First-principles data

diamond cubic Si (space group Fd-3m), Zn on Si's site next to interstitial Co, net spin 0 μB at charge +1 and 1 μB at charge 0
functional: DD-r²SCAN
remark: may be a broken-symmetry spin state; the spin is unsure; the carrier changes its orbital on the way; from an extrapolated curve; such barriers missed their lab check, and real ones can be far lower
classical barrier to hole trapping by the defect in charge state 0, from configuration-coordinate curves: 0.00 eV
Marcus barrier for valence-band hole capture by the 0 charge state: 0.00 eV

monoclinic hafnia (space group P21/c), In_{Hf}–H_{i}, N↑ − N↓ equivalent to 1 μB at q = -1 and 0 μB at q = -2, higher-lying local minimum at q = -1
functional: HISS
remark: one charge is never the lowest (negative U); the pair isn't bound at some charges; such barriers missed their lab check, and real ones can be far lower
electron capture barrier Eb (classical, CCD, initial charge state q = -1): 0.09 eV
non-radiative electron-capture barrier by Marcus theory, starting from charge state -1: 0.12 eV